Calculated properties

| compound | case | functional | remark | result |
|---|---|---|---|---|
| gas-phase electron-impact dissociative ionization e + MnOF₂ → MnF₂⁺ + O + 2e | - | ωB97M-V//ωB97X-D3(BJ) | not checked against measurements; unsure, as CCSD(T) disagrees | 0 K thermochemical limit for the reaction 13.57 eV |
| gaseous Mg(NH2)(OtBu) | name: amido(tert-butoxo)magnesium | ωB97X-D3(BJ) | - | Mg partial atomic charge (Hirshfeld) 0.74 e; Hirshfeld charge on the NH2 ligand -0.35 e; sum of Hirshfeld atomic charges over the tert-butoxido ligand -0.39 e |
| free-standing Hf₀.₅Zr₀.₅O₂ slab (parent phase: monoclinic P21/c, orientation: (100), cation layers: 2) | alternating Hf and Zr planes, bare surfaces | r2SCAN+rVV10 | not checked against measurements; the k-mesh can miss a band edge | depth of the bulk conduction band minimum below the mean vacuum level of the two faces 3.30 eV |
| loss of one H atom from adsorbed CH₂CHCCH to the Mo(110) surface, leaving CHCHCCH* and H* | - | rev-vdW-DF2 | not checked against measurements | reaction energy with each species adsorbed separately -0.33 eV |